Simulation summary

triclinic C₁₂H₁₀Cl₂HgN₂O₄ (P1̄, triclinic), at 1 GPa; DD-PBE0; calculated direct band gap: 4.639 eV
trigonal CdTiN₂ (P3m1, trigonal); DD-r2SCANH; calculated direct band gap: 1.496 eV
rhombohedral CdSc₂SnO₆ (R3, rhombohedral), -1% uniaxial strain along [0001]; AM05; calculated direct band gap: 2.710 eV
monoclinic PbTiGe₂O₇ (C2, monoclinic); HSE06; calculated direct band gap: 3.784 eV
rhombohedral Y₃ScO₆ (R3̄, rhombohedral), +2.25% biaxial strain in the (10-10) plane, other dimensions held; HSE06; calculated direct band gap: 5.936 eV; ΔE vs. the undeformed cell: 14.48 meV/atom; mean in-plane stress (negative in compression): 7.280 GPa
monoclinic C₂₆H₁₆O₂ (P2/c, monoclinic); HSE06+D3(BJ); calculated direct band gap: 3.348 eV
rhombohedral YSc₂Ga₂N₅ (R3m, rhombohedral); WC; calculated direct band gap: 1.362 eV
orthorhombic MgHgZn₃Se₅ (Imm2, orthorhombic); HSE06; calculated direct band gap: 1.730 eV